Simulation summary

| Crystal | Case | Theory | Remark | Result |
|---|---|---|---|---|
| amorphous InGaZnO4 of low density (4.75 g/cm³) | O atom (bonded to 2 Ga and 1 Zn; 3.44 Å from the defect) at interstitial H (charge -1; as a hydroxyl; nearest metals Ga at 2.6 Å, In at 2.9 Å, In at 3.0 Å, Ga at 3.8 Å and Zn at 3.8 Å) | LAK on r2SCAN geometries | such values missed their lab check; a learned potential made the glass; metals trap two of the electrons, and in HSE06 such forms are almost never as stable as charge +1 | quadrupole coupling C_Q of ¹⁷O 4.98 MHz |
| aniline adsorbed on α-quartz SiO2(0001) with 9.7 geminal silanols per nm² | molecular adsorption, coverage 0.70 nm⁻² | HSE06-D3//r2SCAN+rVV10 | the same calculation in r2SCAN+rVV10 missed its lab check | adsorption energy (negative if bound) -0.72 eV |
| octafluorocyclobutane adsorbed on Ru(0001), with a full layer of H in fcc hollows | molecular adsorption, coverage 0.99 nm⁻² | vdW-DF2 | not checked against measurements | adsorption energy (negative if bound) -0.33 eV |
| a free-standing (101) film of 8 cation layers cut from polar orthorhombic (Pca21) HfO2 | polar axis c, with 3 H2O taken up on each face and 1 × (H⁺ taken off on the positive face and H⁺ added on the negative face) per 36 Å² cell | r2SCAN+rVV10 | the same calculation in HSE06 missed its lab check; some molecules are loosely bound and turn easily; sensitive to the arrangement of H; the k-mesh can miss a band edge | ionisation energy (from the bulk band edge, polarization's positive face) 6.87 eV; ionisation energy (from the bulk band edge, polarization's negative face) 5.87 eV |